{"compound": "thermal ALD of NbSi2 on Si-terminated NbSi2(10-12) from NbCl5, then SiH2I2", "system": "doses: 10 Pa for 2 s then 100 Pa for 10 s, with 5 s purges", "method": "a mean-field microkinetic model on r²SCAN+rVV10//rev-vdW-DF2 (worse than guessing on published processes)", "remark": "this model missed its lab check; some by-products' volatility is assumed; saturation is unsure, as dense layers rebuild the surface; no growth of NbSi2; that may be false, as this functional puts deposition too far uphill", "net Nb growth per cycle at 200 °C [atoms/nm²]": -0.14, "net Si growth per cycle at 200 °C [atoms/nm²]": -0.29}